Calculated properties

| Compound | Symmetry | Case | Method | Remark | Result |
|---|---|---|---|---|---|
| ordered Sn0.4Ge0.6S0.4Te0.6 | Cm, monoclinic | uniaxially strained by +0.5% along [100] | DFT-HSE06 | doubtful: two programs disagree under PBEsol | distance from Ge to its farthest first-shell neighbor 3.335 Å |
| HfTa2VC2 | Pm, monoclinic | constrained to the TiTa2VC2 lattice | r2SCAN+SOC | - | electronic DOS in a window of about ±0.2 eV centered on the Fermi energy 0.338 states/eV per atom |